{"compound": "CdBeS2 (110)", "space_group": "Pna2_1, no. 33", "method": "DFT (PBEsol)", "E_surf [J/m2]": 0.51}
{"compound": "Hf3Rh", "space_group": "I-42m, no. 121", "method": "DFT (r2SCAN)", "rigidity modulus [GPa]": 25, "elastic modulus [GPa]": 71}
{"compound": "Mg2AuInS4 (010)", "space_group": "Cm, no. 8", "method": "DFT (r2SCAN)", "remark": "perhaps lowered by a distortion", "E_surf [J/m2]": 0.42}
{"compound": "Ti11O14", "space_group": "C2/m", "system": "(11-1) surface", "method": "DFT (r2SCAN)", "E_surf [J/m2]": 1.22}
{"compound": "Ba4Mg", "space_group": "I4/mmm", "method": "r2SCAN+rVV10", "heat of formation [eV per atom]": -0.03}
{"compound": "Fe4GeAs3 (10-1)", "space_group": "Pm, no. 6", "method": "DFT (r2SCAN)", "E_surf [J/m2]": 1.08}
{"compound": "BaAgSeF (102)", "space_group": "P4/nmm, no. 129", "method": "r2SCAN+rVV10", "E_surf [J/m2]": 0.60}
{"compound": "AgCu2SbTe4", "space_group": "I-42m, no. 121", "method": "r2SCAN+rVV10", "remark": "only rough, in a semimetal", "median-to-maximum ratio of the plasma frequencies along the three principal axes": 1}
{"compound": "CdAl4As4Se", "space_group": "R3m, no. 160", "method": "DFT (r2SCAN)", "rigidity modulus [GPa]": 37, "elastic modulus [GPa]": 94}
{"compound": "anti-CdI2-type Ti2O", "space_group": "P-3m1, no. 164", "method": "DFT (r2SCAN)", "total magnetic moment per atom [μB per atom]": 0.00}
{"compound": "NaCaBi", "space_group": "P-62m, no. 189", "method": "DFT (r2SCAN)", "mean atomic volume [Å^3/atom]": 30.3}
{"compound": "Fe3Co2 (01-15)", "space_group": "R-3m, no. 166", "method": "DFT (r2SCAN)", "work function Φ [eV]": 4.88}
{"compound": "Cd2Sn2SbP3", "space_group": "C2, no. 5", "method": "r2SCAN's bands fitted to HSE06's (with spin-orbit coupling)", "E_CBM − E_VBM of the bands used (HSE06+SOC) [eV]": 0.79}
{"compound": "Zr6FeGa2", "space_group": "P-62m, no. 189", "method": "DFT (PBEsol)", "rigidity modulus [GPa]": 51, "elastic modulus [GPa]": 134}
{"compound": "Mn2Co", "space_group": "I4/mmm, no. 139", "method": "DFT (r2SCAN)", "total magnetic moment per atom [μB per atom]": 0.00}
{"compound": "6H-SiC", "space_group": "P63mc", "system": "(11-20) surface", "method": "DFT (r2SCAN)", "E_surf [J/m2]": 3.09, "measured": "SiC (hexagonal, P63mc): mean surface energy = 3 J/m²"}
{"compound": "Sc2GeTe4", "space_group": "C2/m", "system": "temperature: 300, bands: hse06, carriers: holes, doping: 19", "method": "strained cells' stresses (r2SCAN+rVV10)", "AMSET input longitudinal modulus [GPa]": 78}
{"compound": "SrScSi4N7", "space_group": "P6_3mc, no. 186", "method": "DFT (r2SCAN)", "rigidity modulus [GPa]": 132, "elastic modulus [GPa]": 324}
{"compound": "Ag2HgSiTe3Se", "space_group": "P1, no. 1", "method": "r2SCAN+rVV10", "total magnetic moment per atom [μB per atom]": 0.00}
{"compound": "AgZnGaTe3", "space_group": "Cm", "method": "strained cells' stresses (r2SCAN+rVV10)", "AMSET input longitudinal modulus [GPa]": 76}
{"compound": "Hf2NiGa3", "space_group": "R-3m", "system": "(11-20) surface", "method": "DFT (r2SCAN)", "E_surf [J/m2]": 1.74}
{"compound": "GaS", "space_group": "R3m", "method": "TASK", "calculated energy difference ΔE_g between the smallest direct and fundamental band gaps in TASK [eV]": 0.55}
{"compound": "Ga2Te5 (110)", "space_group": "I4/m, no. 87", "method": "r2SCAN+rVV10", "E_surf [J/m2]": 0.33}
{"compound": "ThB2O5", "space_group": "C2/c, no. 15", "method": "Boltzmann equation in r2SCAN", "wave-like tunneling fraction of the lattice thermal conductivity at 300 K from the Boltzmann transport equation with r2SCAN [%]": 19.29, "lattice thermal conductivity anisotropy ratio κ_max/κ_min at 300 K (BTE, r2SCAN)": 1.54, "300 K lattice thermal conductivity (LTC) in the lowest-κ direction from r2SCAN Boltzmann transport calculations [W/m-K]": 1.88, "r2SCAN average phonon linewidth-to-frequency ratio at 300 K [%]": 5.8, "κ_l,avg at T = 300 K (r²SCAN) [W/m-K]": 2.3}
{"compound": "Sr2AgIn3 (11-2)", "space_group": "Cm, no. 8", "method": "DFT (r2SCAN)", "remark": "perhaps lowered by a distortion", "E_surf [J/m2]": 0.67}
{"compound": "Cs6PbSe4", "space_group": "P63mc", "method": "r2SCAN+rVV10", "total magnetic moment per atom [μB per atom]": 0.00}
{"compound": "Li2Ti3O6", "space_group": "Fddd", "method": "DFT (r2SCAN)", "remark": "the magnetic order is undecided", "maximum magnetic moment on an individual atom [μ_B]": 0.41, "net magnetization [T]": 0.20, "magnitude of the spin polarization at the Fermi level [%]": 39, "energy of the lowest non-ferromagnetic order relative to the ferromagnetic state [meV per magnetic atom]": 0.0}
{"compound": "Li3AsO4", "space_group": "Pmn21", "method": "r2SCANh", "optical dielectric constant": 2.61, "frequency of the softest optical mode at the Brillouin-zone center [cm^-1]": 135, "max. Gamma-point phonon frequency (incl. LO/TO splitting) [cm^-1]": 918}
{"compound": "KInAl2Te4", "space_group": "I422, no. 97", "method": "G0W0@r2SCAN", "G0W0 onset of fast impact ionisation for electrons [eV]": 5.43, "calculated G0W0 band gap used for the impact ionization rates [eV]": 3.09, "onset of fast hole impact ionization (II) in one-shot GW [eV]": 4.0, "hot-electron lifetime 15 eV above the conduction band edge (G0W0) [fs]": 0.47}
{"compound": "WCo7", "space_group": "P-6m2", "method": "DFT (r2SCAN)", "heat of formation [eV per atom]": 0.16}
{"compound": "chalcopyrite BeSnAs2", "space_group": "I-42d", "method": "hybrid DFT (HSE06)", "calculated smallest direct gap [eV]": 1.55}
{"compound": "Ti3GeO8", "space_group": "C222, no. 21", "method": "DFT (r2SCAN)", "heat of formation [eV per atom]": -2.92}